Simulation summary

DFT (PBEsol) predicts that InGaP2 in P3m1 has an E_f of -0.3 eV per atom.
DFT (PBE) predicts that InGaNSb in P2221 has an E_f of 0.2 eV per atom.
DFT (PBEsol) predicts that InGa2P3 in R3 (remark: doubtful: it includes the strain energy of another functional's geometry) has an E_f of -0.3 eV per atom.
r2SCAN meta-GGA predicts that NbSi3CGe3 in R3m has an E_f of 0.3 eV per atom.